According to GGA-PBE, a neutral Na monovacancy (VNa) (site 3 of 3) in monoclinic Na5ReO6 (space group C2/m, No. 12) (36-site supercell) has a net spin moment of the cell of 1 μB and a largest spin moment on one atom of 0.163 μB. According to B3LYP, Cd incorporated on the In sublattice (CdIn) in indium(III) antimonide (1/16 substitution) (remark: doubtful: the k-mesh, or the interpolation on it, may be too coarse) has a net spin moment of the cell of 3 μB and a largest spin moment on one atom of 0.121 μB.